First-principles data

Within r2SCAN meta-GGA, an O atom (bonded to 1 In and 3 Zn; 3.98 Å from the defect) at an O vacancy holding two H (charge +2; as one H on metal and a hydroxyl; the missing O was bonded to 2 Ga and 1 Zn; nearest metals Ga at 1.8 Å, Ga at 1.9 Å, Zn at 2.6 Å, Zn at 3.2 Å and Ga at 3.4 Å) in amorphous InGaZnO_x (In/Ga/Zn molar ratio 1/3/6) (remark: such values missed their lab check; a learned potential made the glass) is found to have a quadrupole coupling C_Q of ¹⁷O of 2.20 MHz and a field-gradient asymmetry η of 0.38.
An O atom (bonded to 2 In, 1 Ga and 1 Zn; 3.59 Å from the defect) at interstitial H (charge -1; as H on metal; nearest metals Ga at 1.6 Å, Zn at 2.4 Å, Ga at 2.8 Å, Zn at 2.9 Å and Ga at 3.0 Å) in amorphous InGaZnO_x (In/Ga/Zn molar ratio 1/4/1) was studied in HSE06 on r2SCAN geometries (remark: such values missed their lab check; a learned potential made the glass; usually not the lowest form at this charge), where its quadrupole coupling C_Q of ¹⁷O equals 2.16 MHz.
An O atom (bonded to 2 In and 2 Ga; 3.45 Å from the defect) at interstitial H (charge +1; as a hydroxyl; nearest metals In at 2.6 Å, In at 2.6 Å, Ga at 2.6 Å, Ga at 2.7 Å and In at 3.0 Å) in amorphous In-Ga-Zn oxide (In:Ga:Zn = 3:2:1) was studied in LAK on r2SCAN geometries (remark: such values missed their lab check; a learned potential made the glass), where its quadrupole coupling C_Q of ¹⁷O equals 1.34 MHz.
Within r2SCAN meta-GGA, an O atom (bonded to 3 In and 1 Ga; 3.10 Å from the defect) at interstitial H (charge +1; as a hydroxyl; nearest metals In at 2.4 Å, In at 2.6 Å, In at 2.6 Å, In at 2.8 Å and In at 2.9 Å) in amorphous InGaO_x (In/Ga = 3/1) (remark: such values missed their lab check; a learned potential made the glass) is found to have a quadrupole coupling C_Q of ¹⁷O of 1.64 MHz and a field-gradient asymmetry η of 0.23.